Computed values

crystal; system; theory; net spin on the atom (in its Voronoi cell) [electrons]
4H-silicon carbide; defect pair of antisite Si on the C sublattice and a vanadium substitutional on Si, 4H polytype, charge -1, spin 1, on the quasi-cubic site of C and the quasi-cubic site of Si, about C3v symmetry, nucleus: Si with 4 C at 1.83 to 1.94 Å and 1 V at 2.64 Å, 2.64 Å from the atom with the most spin, mean of 3 alike; DD-PBE0 on HSE06 geometries; 0.028